Relaxed structures from a DFT study of CH3C(CH)NC(CH2)NC(CH2)CH3 adsorbed on Al/Cu-terminated η2-CuAl(001) (axes b < c < a)

They can include metastable forms and reference structures, such as a clean host or a free molecule. Learned potentials proposed many of the starting structures, and made any amorphous part.

A slab (Al72C8Cu66H11N2), relaxed in rev-vdW-DF2 with the first 96 atoms held:
159
Lattice="12.7364 0 0 -3.9308 11.6078 0 0 0 30" pbc="T T F"
Al 2.988 1.012 6
Al 9.356 1.012 6
Cu 0.957 2.48 6.026
Cu 7.325 2.48 6.026
Al 1.677 4.881 6
Al 8.045 4.881 6
Cu -0.354 6.35 6.026
Cu 6.015 6.35 6.026
Al 0.367 8.75 6
Al 6.735 8.75 6
Cu -1.664 10.219 6.026
Cu 4.704 10.219 6.026
Al 0.236 0.08 6.053
Al 6.604 0.08 6.053
Al -1.074 3.949 6.053
Al 5.294 3.949 6.053
Al -2.385 7.819 6.053
Al 3.984 7.819 6.053
Cu 3.058 3.192 7.314
Cu 9.426 3.192 7.314
Cu 1.748 7.061 7.314
Cu 8.116 7.061 7.314
Cu 0.438 10.931 7.314
Cu 6.806 10.931 7.314
Cu 5.284 1.789 7.399
Cu 11.652 1.789 7.399
Cu 3.973 5.659 7.399
Cu 10.341 5.659 7.399
Cu 2.663 9.528 7.399
Cu 9.031 9.528 7.399
Al 0.909 2.464 8.638
Al 7.277 2.464 8.638
Al -0.401 6.334 8.638
Al 5.967 6.334 8.638
Al -1.711 10.203 8.638
Al 4.657 10.203 8.638
Al 3.487 1.181 8.86
Al 9.855 1.181 8.86
Al 2.177 5.05 8.86
Al 8.545 5.05 8.86
Al 0.866 8.919 8.86
Al 7.235 8.919 8.86
Al 4.754 3.767 9.083
Al 11.123 3.767 9.083
Al 3.444 7.636 9.083
Al 9.812 7.636 9.083
Al 2.134 11.505 9.083
Al 8.502 11.505 9.083
Cu 1.69 0.572 10.321
Cu 8.059 0.572 10.321
Cu 0.38 4.442 10.321
Cu 6.748 4.442 10.321
Cu -0.93 8.311 10.321
Cu 5.438 8.311 10.321
Cu 2.605 3.039 10.406
Cu 8.974 3.039 10.406
Cu 1.295 6.908 10.406
Cu 7.663 6.908 10.406
Cu -0.015 10.777 10.406
Cu 6.353 10.777 10.406
Al 3.986 1.35 11.72
Al 10.354 1.35 11.72
Al 0.37 2.282 11.668
Al 6.738 2.282 11.668
Cu 4.707 3.75 11.694
Cu 11.075 3.75 11.694
Al 2.676 5.219 11.72
Al 9.044 5.219 11.72
Al -0.941 6.151 11.668
Al 5.427 6.151 11.668
Cu 3.397 7.62 11.694
Cu 9.765 7.62 11.694
Al 1.366 9.088 11.72
Al 7.734 9.088 11.72
Al -2.251 10.02 11.668
Al 4.117 10.02 11.668
Cu 2.086 11.489 11.694
Cu 8.455 11.489 11.694
Cu 1.75 0.593 12.982
Cu 8.119 0.593 12.982
Cu 0.44 4.462 12.982
Cu 6.808 4.462 12.982
Cu -0.87 8.331 12.982
Cu 5.498 8.331 12.982
Cu 2.666 3.059 13.067
Cu 9.034 3.059 13.067
Cu 1.355 6.928 13.067
Cu 7.723 6.928 13.067
Cu 0.045 10.798 13.067
Cu 6.413 10.798 13.067
Al 4.659 3.734 14.305
Al 11.028 3.734 14.305
Al 3.349 7.604 14.305
Al 9.717 7.604 14.305
Al 2.039 11.473 14.305
Al 8.407 11.473 14.305
Al 7.213 2.437 14.543
Al 5.906 6.31 14.544
Al -1.765 10.217 14.543
Al 4.59 10.18 14.542
Al 0.88 2.479 14.613
Al -0.398 6.293 14.602
Al 3.459 1.175 14.725
Al 9.795 1.16 14.775
Al 2.129 5.028 14.766
Al 8.49 5.033 14.779
Al 0.823 8.904 14.801
Al 7.166 8.899 14.756
Cu -1.36 8.189 15.972
Cu 9.159 9.611 16.005
Cu 1.249 0.433 16.098
Cu 5.441 1.846 16.077
Cu 11.816 1.786 16.067
Cu 4.13 5.691 16.073
Cu 10.517 5.73 16.097
Cu 2.818 9.581 16.091
Cu 7.607 0.401 16.185
Cu -0.105 4.267 16.237
Cu 6.271 4.274 16.18
Cu 4.974 8.153 16.17
Al 3.876 3.477 17.124
Al 10.35 3.487 17.106
Al 2.652 7.35 17.102
Al 9.051 7.393 17.076
Cu 3.319 1.099 17.215
Al 1.342 11.246 17.157
Cu 9.75 1.103 17.306
Al 7.721 2.594 17.307
Cu 1.948 5.024 17.285
Cu 8.386 4.999 17.288
Al 6.392 6.482 17.306
Cu 7.111 8.882 17.275
Al 5.17 10.361 17.288
Cu 0.697 8.888 17.36
Al -1.383 10.314 17.417
Al -0.106 6.525 17.514
Al 7.961 11.286 17.516
Al 1.224 2.536 17.581
C -0.12 8.002 19.011
N -1.994 9.546 19.102
H -0.673 2.117 19.19
N -3.7 11.23 19.205
C 0.384 2.01 19.471
C -3.275 9.899 19.55
H 0.581 7.542 19.726
C -1.217 8.58 19.682
C 0.775 0.679 19.816
C 8.538 9.048 20.054
H 2.851 0.374 20.192
H 0.709 2.773 20.186
H 8.755 7.994 20.214
H 7.558 9.419 20.351
C 1.916 0.498 20.772
C -1.464 8.178 21.119
H -2.015 7.226 21.175
H 2.029 1.378 21.416
H -2.137 11.208 21.392
H -0.497 8.015 21.614
H -2.04 8.926 21.677

A slab (Al72C8Cu66H11N2), relaxed in rev-vdW-DF2 with the first 96 atoms held:
159
Lattice="12.7364 0 0 -3.9308 11.6078 0 0 0 30" pbc="T T F"
Al 2.988 1.012 6
Al 9.356 1.012 6
Cu 0.957 2.48 6.026
Cu 7.325 2.48 6.026
Al 1.677 4.881 6
Al 8.045 4.881 6
Cu -0.354 6.35 6.026
Cu 6.015 6.35 6.026
Al 0.367 8.75 6
Al 6.735 8.75 6
Cu -1.664 10.219 6.026
Cu 4.704 10.219 6.026
Al 0.236 0.08 6.053
Al 6.604 0.08 6.053
Al -1.074 3.949 6.053
Al 5.294 3.949 6.053
Al -2.385 7.819 6.053
Al 3.984 7.819 6.053
Cu 3.058 3.192 7.314
Cu 9.426 3.192 7.314
Cu 1.748 7.061 7.314
Cu 8.116 7.061 7.314
Cu 0.438 10.931 7.314
Cu 6.806 10.931 7.314
Cu 5.284 1.789 7.399
Cu 11.652 1.789 7.399
Cu 3.973 5.659 7.399
Cu 10.341 5.659 7.399
Cu 2.663 9.528 7.399
Cu 9.031 9.528 7.399
Al 0.909 2.464 8.638
Al 7.277 2.464 8.638
Al -0.401 6.334 8.638
Al 5.967 6.334 8.638
Al -1.711 10.203 8.638
Al 4.657 10.203 8.638
Al 3.487 1.181 8.86
Al 9.855 1.181 8.86
Al 2.177 5.05 8.86
Al 8.545 5.05 8.86
Al 0.866 8.919 8.86
Al 7.235 8.919 8.86
Al 4.754 3.767 9.083
Al 11.123 3.767 9.083
Al 3.444 7.636 9.083
Al 9.812 7.636 9.083
Al 2.134 11.505 9.083
Al 8.502 11.505 9.083
Cu 1.69 0.572 10.321
Cu 8.059 0.572 10.321
Cu 0.38 4.442 10.321
Cu 6.748 4.442 10.321
Cu -0.93 8.311 10.321
Cu 5.438 8.311 10.321
Cu 2.605 3.039 10.406
Cu 8.974 3.039 10.406
Cu 1.295 6.908 10.406
Cu 7.663 6.908 10.406
Cu -0.015 10.777 10.406
Cu 6.353 10.777 10.406
Al 3.986 1.35 11.72
Al 10.354 1.35 11.72
Al 0.37 2.282 11.668
Al 6.738 2.282 11.668
Cu 4.707 3.75 11.694
Cu 11.075 3.75 11.694
Al 2.676 5.219 11.72
Al 9.044 5.219 11.72
Al -0.941 6.151 11.668
Al 5.427 6.151 11.668
Cu 3.397 7.62 11.694
Cu 9.765 7.62 11.694
Al 1.366 9.088 11.72
Al 7.734 9.088 11.72
Al -2.251 10.02 11.668
Al 4.117 10.02 11.668
Cu 2.086 11.489 11.694
Cu 8.455 11.489 11.694
Cu 1.75 0.593 12.982
Cu 8.119 0.593 12.982
Cu 0.44 4.462 12.982
Cu 6.808 4.462 12.982
Cu -0.87 8.331 12.982
Cu 5.498 8.331 12.982
Cu 2.666 3.059 13.067
Cu 9.034 3.059 13.067
Cu 1.355 6.928 13.067
Cu 7.723 6.928 13.067
Cu 0.045 10.798 13.067
Cu 6.413 10.798 13.067
Al 4.659 3.734 14.305
Al 11.028 3.734 14.305
Al 3.349 7.604 14.305
Al 9.717 7.604 14.305
Al 2.039 11.473 14.305
Al 8.407 11.473 14.305
Al 0.832 2.438 14.501
Al 7.228 2.444 14.537
Al -0.454 6.323 14.547
Al 5.915 6.316 14.541
Al -1.727 10.195 14.582
Al 4.594 10.18 14.553
Al 3.454 1.21 14.725
Al 2.152 5.014 14.74
Al 8.507 5.034 14.748
Al 7.176 8.901 14.749
Al 9.809 1.158 14.767
Al 0.823 8.885 14.839
Cu 1.264 0.435 16.039
Cu -0.047 4.293 16.04
Cu 9.196 9.533 16.011
Cu 5.471 1.845 16.064
Cu 11.806 1.878 16.082
Cu 4.14 5.722 16.063
Cu 10.501 5.726 16.065
Cu -1.344 8.177 16.074
Cu 2.817 9.579 16.114
Cu 7.607 0.419 16.19
Cu 6.322 4.303 16.154
Cu 4.985 8.151 16.184
Al 4.039 3.527 17.148
Al 2.619 7.357 17.134
Al 1.305 11.213 17.136
Cu 3.355 1.158 17.203
Al 1.363 2.601 17.23
Cu 2.034 4.982 17.242
Al 7.847 11.258 17.171
Cu 9.759 1.138 17.28
Al 7.836 2.667 17.255
Cu 8.454 5.05 17.252
Al 6.517 6.519 17.273
Cu 7.14 8.872 17.255
Al 5.141 10.359 17.3
Al -0.053 6.354 17.43
Al 10.539 3.591 17.496
Cu 0.632 8.834 17.48
Al -1.431 10.398 17.51
Al 9.304 7.464 17.562
H -0.286 3.764 19.078
N -0.985 6.303 19.145
C -2.482 10.446 19.189
N -2.56 8.034 19.253
C -1.324 3.946 19.393
C -1.275 7.661 19.46
H -2.803 11.406 19.623
C -0.15 8.467 19.707
C -1.573 5.296 19.79
C -2.958 9.324 19.759
H -0.301 9.493 20.038
H 11.051 3.192 20.099
H 0.734 7.956 20.094
H 9.162 5.694 20.428
H 7.861 8.703 20.488
C 10.161 5.547 20.878
C 8.758 9.236 20.854
H 8.455 10.236 21.193
H 10.393 6.454 21.449
H 10.11 4.683 21.551
H 9.14 8.664 21.716

A slab (Al72C8Cu66H11N2), relaxed in rev-vdW-DF2 with the first 96 atoms held:
159
Lattice="12.7364 0 0 -3.9308 11.6078 0 0 0 30" pbc="T T F"
Al 2.988 1.012 6
Al 9.356 1.012 6
Cu 0.957 2.48 6.026
Cu 7.325 2.48 6.026
Al 1.677 4.881 6
Al 8.045 4.881 6
Cu -0.354 6.35 6.026
Cu 6.015 6.35 6.026
Al 0.367 8.75 6
Al 6.735 8.75 6
Cu -1.664 10.219 6.026
Cu 4.704 10.219 6.026
Al 0.236 0.08 6.053
Al 6.604 0.08 6.053
Al -1.074 3.949 6.053
Al 5.294 3.949 6.053
Al -2.385 7.819 6.053
Al 3.984 7.819 6.053
Cu 3.058 3.192 7.314
Cu 9.426 3.192 7.314
Cu 1.748 7.061 7.314
Cu 8.116 7.061 7.314
Cu 0.438 10.931 7.314
Cu 6.806 10.931 7.314
Cu 5.284 1.789 7.399
Cu 11.652 1.789 7.399
Cu 3.973 5.659 7.399
Cu 10.341 5.659 7.399
Cu 2.663 9.528 7.399
Cu 9.031 9.528 7.399
Al 0.909 2.464 8.638
Al 7.277 2.464 8.638
Al -0.401 6.334 8.638
Al 5.967 6.334 8.638
Al -1.711 10.203 8.638
Al 4.657 10.203 8.638
Al 3.487 1.181 8.86
Al 9.855 1.181 8.86
Al 2.177 5.05 8.86
Al 8.545 5.05 8.86
Al 0.866 8.919 8.86
Al 7.235 8.919 8.86
Al 4.754 3.767 9.083
Al 11.123 3.767 9.083
Al 3.444 7.636 9.083
Al 9.812 7.636 9.083
Al 2.134 11.505 9.083
Al 8.502 11.505 9.083
Cu 1.69 0.572 10.321
Cu 8.059 0.572 10.321
Cu 0.38 4.442 10.321
Cu 6.748 4.442 10.321
Cu -0.93 8.311 10.321
Cu 5.438 8.311 10.321
Cu 2.605 3.039 10.406
Cu 8.974 3.039 10.406
Cu 1.295 6.908 10.406
Cu 7.663 6.908 10.406
Cu -0.015 10.777 10.406
Cu 6.353 10.777 10.406
Al 3.986 1.35 11.72
Al 10.354 1.35 11.72
Al 0.37 2.282 11.668
Al 6.738 2.282 11.668
Cu 4.707 3.75 11.694
Cu 11.075 3.75 11.694
Al 2.676 5.219 11.72
Al 9.044 5.219 11.72
Al -0.941 6.151 11.668
Al 5.427 6.151 11.668
Cu 3.397 7.62 11.694
Cu 9.765 7.62 11.694
Al 1.366 9.088 11.72
Al 7.734 9.088 11.72
Al -2.251 10.02 11.668
Al 4.117 10.02 11.668
Cu 2.086 11.489 11.694
Cu 8.455 11.489 11.694
Cu 1.75 0.593 12.982
Cu 8.119 0.593 12.982
Cu 0.44 4.462 12.982
Cu 6.808 4.462 12.982
Cu -0.87 8.331 12.982
Cu 5.498 8.331 12.982
Cu 2.666 3.059 13.067
Cu 9.034 3.059 13.067
Cu 1.355 6.928 13.067
Cu 7.723 6.928 13.067
Cu 0.045 10.798 13.067
Cu 6.413 10.798 13.067
Al 4.659 3.734 14.305
Al 11.028 3.734 14.305
Al 3.349 7.604 14.305
Al 9.717 7.604 14.305
Al 2.039 11.473 14.305
Al 8.407 11.473 14.305
Al 0.83 2.441 14.511
Al 7.224 2.445 14.537
Al 5.911 6.314 14.543
Al 4.595 10.18 14.548
Al -0.439 6.336 14.583
Al -1.709 10.192 14.609
Al 3.448 1.21 14.732
Al 8.505 5.034 14.746
Al 7.175 8.899 14.741
Al 9.81 1.16 14.763
Al 2.144 5.01 14.751
Al 0.84 8.892 14.763
Cu 9.185 9.531 15.995
Cu 1.266 0.418 16.059
Cu 5.464 1.843 16.07
Cu 11.806 1.872 16.084
Cu -0.066 4.312 16.077
Cu 4.126 5.724 16.07
Cu 10.492 5.722 16.067
Cu -1.363 8.169 16.111
Cu 2.817 9.58 16.091
Cu 7.604 0.418 16.18
Cu 6.308 4.299 16.159
Cu 4.977 8.148 16.177
Al 4.013 3.524 17.141
Al 2.609 7.361 17.145
Al 1.306 11.216 17.144
Cu 3.343 1.143 17.216
Al 1.353 2.6 17.234
Cu 8.443 5.043 17.245
Cu 7.127 8.869 17.239
Al 7.853 11.248 17.186
Cu 9.755 1.125 17.271
Al 7.83 2.659 17.253
Cu 2.002 4.997 17.262
Al 6.506 6.516 17.274
Cu 0.661 8.848 17.3
Al 5.132 10.354 17.295
Al 10.528 3.578 17.493
Al -0.115 6.397 17.541
Al 9.291 7.467 17.567
Al -1.433 10.346 17.581
H -0.317 3.737 19.119
N -1.105 6.264 19.228
C -2.571 10.421 19.204
N -2.688 8.017 19.261
C 11.366 3.885 19.398
H -2.861 11.389 19.645
C -1.444 7.593 19.659
C -1.665 5.219 19.828
C -3.078 9.307 19.771
H 11.006 3.104 20.076
C -0.46 8.299 20.29
H 9.043 5.549 20.395
H 7.739 8.744 20.535
H 0.454 7.782 20.577
H -0.603 9.33 20.6
C 10.025 5.415 20.885
C 8.659 9.245 20.886
H 8.396 10.249 21.247
H 9.967 4.536 21.537
H 10.216 6.315 21.483
H 9.046 8.649 21.73
